Calculated properties

Crystal, System, Method, Remark, Oxygen character of the valence-band-edge states, Ti weight at the conduction band minimum (CBM), Hf weight at the conduction band minimum (CBM)
a (110) superlattice of perovskite SrTiO3 and SrHfO3, "1 and 1 cation planes in turn, stress-free, space group P21", r2SCAN+rVV10, not checked against measurements, 0.96, 0.76, 0.16